Q: What does r²SCAN+rVV10 give for CsK2Au3As2 [No. 166]?
A: The in-plane (ab) hole effective mass is 0.39 m_0 and the c-axis hole effective mass is 1.5 m_0.

Task: estimate the r2SCAN result for TaVCrRu [No. 99].
Answer: reflectivity at 450 nm 56 %, reflectivity at 550 nm 58 %, reflectivity at 633 nm 60 % and reflectivity at 650 nm 60 %

Task: estimate the r2SCAN result for CeHfFe2H6 [No. 166].
Answer: site-projected magnetic moment of Ce 0.90 μ_B

Task: estimate the r2SCAN result for Rb2Al(IO3)6 [No. 148].
Answer: mean atomic volume 16 Å³ per atom